Simulation summary

## bixbyite In2O3 (Ia-3), B on In's site, C2-symmetric In site, neutral, B relaxed off the site, like an interstitial beside a vacancy, 1e20 defects/cm³
r²SCAN + T-matrix and Boltzmann transport results
remark: this method missed its lab check
⟨τ_ph-def⁻¹⟩ at 0.5 THz (mass difference only): 0.012 ns⁻¹
⟨τ_ph-def⁻¹⟩ at 1 THz (mass difference only): 0.18 ns⁻¹
⟨τ_ph-def⁻¹⟩ at 1.5 THz (mass difference only): 0.85 ns⁻¹
⟨τ_ph-def⁻¹⟩ at 2 THz (mass difference only): 2.5 ns⁻¹
⟨τ_ph-def⁻¹⟩ at 3 THz (mass difference only): 11 ns⁻¹
⟨τ_ph-def⁻¹⟩ at 4 THz (mass difference only): 35 ns⁻¹

## gas-phase ion-pair formation e⁻ + StBu → tBu⁺ + S⁻ + e⁻, parent molecule: tert-butanethiyl radical
ωB97M-V//ωB97X-D3(BJ) results
remark: not checked against measurements
thermodynamic threshold energy at 0 K: 7.47 eV

## dissociation of adsorbed HCOOH into adsorbed CHOH and O on F-precovered Mo(110) (7.1 F atoms per nm²), supercell area of 1.12 nm²
rev-vdW-DF2 results
remark: this method missed its lab check on clean surfaces' barriers; the layer rearranges into a higher form than its reference, and a lower one may exist; the barrier may be too high, as the path starts above the reactants' lowest state
forward activation barrier from the adsorbed reactant: 0.45 eV
reverse reaction barrier with respect to separately adsorbed products: 1.13 eV

## an O vacancy near the interface of amorphous HfO2 on amorphous InGa3Zn2O8, 1.0 Å into the amorphous HfO2 from interface 1, at a site bonded to 3 Hf
HSE06 results
remark: one site in one model; includes a wider rearrangement of the stack; a lower structure may be missing; this method missed its lab check
effective correlation energy U for defect charge q = +1: -1.26 eV

## gas-phase reaction HfCp2Cl2 + Si(O)(OSiH3)2 → Hf(OSi(OSiH3)2(cyclo[CHCHCHCHCH]))CpCl2, second reactant: a molecular model of a silanone, which is an Si=O; surface modeled: silica
ωB97M-V//ωB97X-D3(BJ) results
Eckart tunnelling factor κ at 100 °C for the highest TS: 1
Eckart tunnelling factor κ at 200 °C for the highest TS: 1
Eckart tunnelling factor κ at 300 °C for the highest TS: 1
Eckart tunnelling factor κ at 400 °C for the highest TS: 1

## gaseous CClI2, name: chlorodiiodomethyl radical
ωB97M-V//ωB97X-D3(BJ) results
C 2p character of the orbital vacated on vertical ionization: 48 %
I 5p character of the orbital vacated on vertical ionization: 32 %
Cl 3p character of the orbital vacated on vertical ionization: 14 %
fraction of the orbital vacated by vertical ionization not spanned by the occupied free-atom shells: 4 %
√⟨r²⟩ of the orbital emptied upon vertical ionization: 1.9 Å

## SiO2 with an amorphous structure, reaction Si-O + CH3OH → Si-OCH3 + H-O of one molecule with one Si-O bond, one representative site, d(Si–O) = 1.61 Å, ∠Si–O–Si = 158°, attacked Si bound to 4 O, leaving O to 2 Si
r²SCAN+rVV10 results
remark: barely checked against measurements; a learned potential made the glass; probably about 0.2 eV too low, to judge by coupled cluster on molecules
barrier height ΔE‡ relative to the infinitely separated molecule and glass: 1.29 eV
transition-state energy above the molecule's lowest state beside the bond: 1.62 eV

## amorphous InGaZnO4, Zn atom (neighbours O at 1.94, 1.94, 2.12, 2.16 and 2.49 Å; nearest metal Zn at 2.89 Å; 4.74 Å from the defect) at an O vacancy (charge +1; the missing O was bonded to 1 In, 1 Ga and 2 Zn; nearest metals Ga at 1.9 Å, Zn at 2.2 Å, Zn at 2.3 Å, In at 2.5 Å and Zn at 3.3 Å)
r2SCAN results
remark: not checked against measurements; a learned potential made the glass; it may ionize in a larger cell; the isotropic part lacks core polarization; this form is never the stable one in HSE06
⁶⁷Zn isotropic hf coupling: 26.4 MHz
⁶⁷Zn hyperfine principal value (smallest in magnitude): 25.5 MHz
⁶⁷Zn hyperfine tensor eigenvalue of second-largest magnitude: 26.0 MHz
⁶⁷Zn hyperfine coupling A_zz (largest-magnitude principal value): 27.6 MHz

## Li + Rh system (two neutral atoms in free space), energies in the center-of-mass system, collision at zero impact parameter, lowest state found
scalar-relativistic ωB97M-V results
remark: not checked against measurements
r_min at 1000 eV: 0.3211 Å
r_min at 3000 eV: 0.1881 Å

## AlB2-type CaGa2, after r2SCAN structural relaxation
LAK + Boltzmann transport with a constant mean free path results
remark: not checked against measurements; the lattice has imaginary phonons at 295 K in one or more functionals
relative resistivity change in a transverse magnetic field (orbital effect, averaged over three axes, B times mean free path of 100 T nm): 0.43 %
relative resistivity change in a transverse magnetic field (orbital effect, averaged over three axes, B times mean free path of 1000 T nm): 19 %
orbital Δρ/ρ (B ∥ I, three-axis average, Bℓ = 100 T nm): 0.099 %
orbital Δρ/ρ (B ∥ I, three-axis average, Bℓ = 1000 T nm): 5.1 %

## m-hafnium oxide, Ru_i center, spin magnetic moments of 1 and 2 μB in charge states +3 and +2, respectively
HISS results
remark: a lower electronic state was found; the spin is unsure; the host also self-traps holes; such values missed their lab check
PL FWHM (0 K, hole capture, initial charge +2): 0.46 eV

## one Y atom on free-standing monolayer 1H-WS2 with one W vacancy
rev-vdW-DF2 on r²SCAN+rVV10 geometries results
remark: the same calculation in r2SCAN+rVV10 missed its lab check
binding energy at the most stable site, relative to the free atom (positive = bound): 9.87 eV
energy at the top of the pass-through barrier, relative to the atom far from the sheet: -6.28 eV
energy of the lowest-energy site referenced to the adatom on the pristine sheet: -7.94 eV
energy change from an adatom on the pristine sheet to the transition state for crossing the sheet: -4.35 eV

## CH2CHOH adsorbed on Cu(111)
rev-vdW-DF2 results
remark: this method missed its lab check
adsorbate binding energy (negative = attractive): -0.49 eV
ΔE_f (vs. CH4(g), H2O(g), H2(g)): 2.47 eV

## the gas-phase reaction GeCl3(acac) → GeCl3 + acac, acac: acetylacetonato
a collision-limit estimate on r²SCAN-D4//PBE0-D3(BJ) results
remark: not checked against measurements
log10 of an upper bound on the high-pressure rate constant in s⁻¹ at 200 °C: -9.7
log10 of an upper bound on the high-pressure rate constant in s⁻¹ at 300 °C: -4.4
log10 of an upper bound on the high-pressure rate constant in s⁻¹ at 400 °C: -0.7

## interstitial H near the interfaces of the HfO2/SiO2/Si(001) structure, 0.2 Å into the Si from interface 1, the upper (001) face of Si against SiO2, bonded to 2 Si at charge +1, bonded to 1 Si at charge -1
TASK results
remark: one site in one model; the same calculation in HSE06 missed its lab check
energy of the +1/0 charge transition level above the valence-band maximum of silicon: 0.58 eV
energy of the 0/-1 charge transition level above the valence-band maximum of silicon: 0.58 eV

## amorphous Si3N4 with 4.3 NH2 and 4.3 NH per nm², butylamine adsorbed, 1.16 nm² cell
r²SCAN+rVV10 results
remark: not checked against measurements; one patch of a glass that a learned potential made; the slab has a lower form
non-dissociative adsorption energy (negative if bound): -0.91 eV